DFT results

GGA-PBE run on corundum-type In2O3, (0001) facet, film 9.7 angstroms in thickness finished: theoretical Eg = 1.26 eV; vs measured: bulk In2O3 (corundum type, R-3c): band gap 3.0 eV (approximate)